First-principles data

NbSi2 [P6222], P trapped at a vacancy of Si, P next to 5 Nb and 7 Si | r2SCAN | vibrational energy ħω of P in the fixed host (lowest of three modes) 31 meV | vibrational energy ħω of P in the fixed host (middle of three modes) 32 meV | vibrational energy ħω of P in the fixed host (highest of three modes) 41 meV